ordered MgTe₀.₂₅Se₀.₇₅ (space group Pm3̄m), (111) plane strained biaxially by +1% by PBEsol+D3(BJ)-ATM (remark: without LO-TO splitting) → highest optical phonon frequency at Γ 287 1/cm